We ran r2SCAN on Co3RhIr2 intermetallic in P-62m and found that its formation energy is 0.01 eV per atom.

When niobium iridium boride (Nb7Ir2B10) in Cmmm is calculated with r2SCAN, the formation energy is -0.75 eV per atom.

Measurements on SnSe (Pnma) find a formation enthalpy of -21.7 kcal/mol (298 K, hot-zone calorimetry). We ran r2SCAN+rVV10 on tin selenide (SnSe) in Cmmm and found that its formation energy is -0.39 eV per atom.

When Sc2TaRe3 intermetallic in R-3m is calculated with r2SCAN, the bulk modulus is 209 GPa.

Experiment gives LiOH(H2O) (monoclinic, C2/m) a density of 1.51 g/cm³. We ran r2SCAN+D4 on LiOH·H2O in Pm and found that its density is 1.56 g/cm³ and its energy above competing phases is 20 meV/atom.

When the (221) facet of molybdenum zinc nitride (Mo3Zn2N) in P4132 is calculated with r2SCAN, the surface energy is 2.20 J/m².

We ran r2SCAN+rVV10 on strontium lanthanum indium sulfide (SrLaInS4) in Pnma and found that its shear modulus is 26 GPa and its Young's modulus is 68 GPa.

We ran r2SCAN+rVV10 on thallium titanium sulfide (Tl4TiS4) in P-43m and found that its formation energy is -0.74 eV per atom.

We ran HSEsol on Mg15AlTe8Se8 in R3m and found that its formation energy is -1.12 eV per atom.

When a Vac_O^0 center in copper hafnium tantalum oxide (Cu3HfTa3O12) in R-3 (O-rich growth conditions) is calculated with r2SCAN, the formation energy is 4.44 eV.

When the (11-20) surface of Sc2Hf3Ir3Cu2Sn2Sb3 in P3m1 is calculated with r2SCAN, the surface energy is 1.65 J/m².

When the (0001) facet of scandium technetium germanide (Sc2Tc3Ge) in P63/mmc is calculated with RPBE, the adsorption energy of N by RPBE is -0.90 eV, the adsorption energy of O by RPBE is -0.78 eV and the adsorption energy of N less that of O by RPBE is -0.12 eV.

When the (10-10) facet of NiAs-type PdTe is calculated with r2SCAN, the work function is 4.93 eV.

We ran PBEsol on lithium bismuth oxide (LiBi3O5) in I23 and found that its formation energy is -1.30 eV per atom.

When ZrNiSi in F-43m is calculated with r2SCAN, the net magnetic moment is 0.00 μB per atom.

When the (105) facet of barium iridium arsenide (BaIr2As2) in I4/mmm is calculated with r2SCAN+rVV10, the surface energy is 0.95 J/m².

We ran r2SCAN on the (110) facet of nickel copper germanide (Ni6CuGe) in Fm-3m and found that its surface energy is 2.17 J/m².

We ran r2SCAN on the (001) surface of DyCo2In in Pmma (remark: on (001), nearest to Dy and In) and found that its barrier to splitting adsorbed NH3 in r2SCAN is 1.28 eV, its barrier to splitting gaseous NH3 in r2SCAN is 0.32 eV and its transition-state energy for splitting NH3 in r2SCAN is 0.32 eV.

When Li7RuBi intermetallic in P3m1 is calculated with PBEsol, the density is 4.16 g/cm³, the energy above competing phases is 245 meV/atom and the states at Fermi level is 0.34 per eV per atom.

When the (001) facet of Sc17RuMo2SbO36 in P1 is calculated with r2SCAN, the surface energy is 0.85 J/m².

We ran RPA, on RPBE's structures on the (10-14) facet of lutetium zirconium nitride (LuZrN2) in R-3m and found that its adsorption energy of CO in the RPA is -0.34 eV.

We ran r2SCAN on Ca2As2O7 in C2/c and found that its formation energy is -2.27 eV per atom.

When the (210) facet of potassium molybdenum oxide (KMoO3) in Pm-3m is calculated with r2SCAN+rVV10, the work function is 3.29 eV.

When magnesium iridium oxide (MgIr2O6) in P42/mnm is calculated with r2SCAN, the volume is 10.5 Å³ per atom.

We ran r2SCAN on Cu3AuSn intermetallic in P213 and found that its net magnetic moment is 0.00 μB per atom.

When cobalt tantalum telluride (CoTaTe4) in Pmn21 is calculated with r2SCAN+rVV10, the net magnetic moment is 0.00 μB per atom.

When LuZnBe(PO4)F4 in Pmma is calculated with r2SCAN, the bulk modulus is 124 GPa.

When MoZn4In7Sn4Sb15Cl in P1 is calculated with r2SCAN+rVV10, the volume is 31.8 Å³ per atom.

When NaLi2Sc4W5Co2 in P4/mmm is calculated with r2SCAN, the bulk modulus is 59 GPa.

We ran r2SCAN on NiBe3 intermetallic in Pm-3m and found that its volume is 8.4 Å³ per atom.

We ran r2SCAN on Yb5(PO4)3(OH) in P63 and found that its density is 7.21 g/cm³ and its cohesive energy is 5.65 eV/atom.

We ran r2SCAN on the (101) facet of RbNaGe2O5 in Pna21 and found that its surface energy is 0.66 J/m².